Simulation summary

crystal	symmetry	case	functional	average O 1s core-electron binding energy (CEBE) in the core-hole approach [eV]	largest O 1s core-level shift between any two sites [eV]
La2O2(CO3)	Cmcm	element: O	r2SCAN, with a core hole	528.85	2.62